formula	space group	theory	remark	enthalpy of formation [eV per atom]
InB3N2P2	P21/m	r²SCAN+rVV10	doubtful: it includes the strain energy of another functional's geometry	-0.1
MoWS<sub>6</sub>	#99	PBE	doubtful: it includes the strain energy of another functional's geometry	-0.1
Ag<sub>4</sub>Au	#68	MACE-MPA-0 (machine-learned potential)	-	0.2
VLi<sub>5</sub>O<sub>4</sub>	#31	PBE+U	-	-2.2
Ge3Hf3N8	Pm	PBE	doubtful: it includes the strain energy of another functional's geometry	-0.6
AlRhFe<sub>2</sub>	#123	LDA	doubtful: it includes the strain energy of another functional's geometry	-0.2
NbVO<sub>4</sub>	#119	LDA	doubtful: it includes the strain energy of another functional's geometry	-2.9
Sr3HfSn2O9	Cmmm	PBEsol	-	-2.7
IrRuSr<sub>4</sub>O<sub>8</sub>	#12	r2SCAN	doubtful: it includes the strain energy of another functional's geometry	-2.3
Sr2ZnBi2	Ibam	PBE+D3(BJ)	-	-0.7
TiMo3N4	P-6m2	PBE	doubtful: it includes the strain energy of another functional's geometry	-0.7
ReMo<sub>2</sub>NbS<sub>8</sub>	#44	optB88-vdW	-	-1.1
ZrTi<sub>4</sub>Se<sub>10</sub>	#164	PBE+D3(BJ)	-	-1.2
ZrCdO<sub>2</sub>Se	#123	PBE	doubtful: it includes the strain energy of another functional's geometry	-1.8
Mo<sub>2</sub>WZrN<sub>4</sub>	#164	PET-OMat-S (machine-learned potential)	-	-0.6
ReSnS<sub>4</sub>	#74	PBE	-	-0.3